Task: estimate the rev-vdW-DF2//r2SCAN+rVV10 result for (benzene)(1,3-cyclohexadiene)ruthenium adsorbed on a full inhibitor layer of bis(dimethylamino)dimethylsilane (bound by SiMe2(NMe2)2 + H* → SiC4H12N* + C2H7N; 2.1 per nm²) on amorphous SiO2 with 4.1 OH per 100 Å² of surface (1.45 nm² cell) (remark: not checked against measurements; one patch of a glass that a learned potential made; the slab has a lower form).
Answer: adsorption energy for molecular (undissociated) adsorption, negative if favorable -0.69 eV

Task: estimate the optB88-vdW//r2SCAN+rVV10 result for Mo(C6H6)2 adsorbed on a full inhibitor layer of bis(dimethylamino)dimethylsilane (bound by SiMe2(NMe2)2 + H* → SiC4H12N* + C2H7N; 1.8 per nm²), less one molecule per cell, on amorphous Al2O3 with 7.2 OH per 100 Å² of surface (1.11 nm² cell) (remark: not checked against measurements; a structure isn't fully relaxed; one patch of a glass that a learned potential made; the slab has a lower form).
Answer: adsorption energy for molecular (undissociated) adsorption, negative if favorable -1.23 eV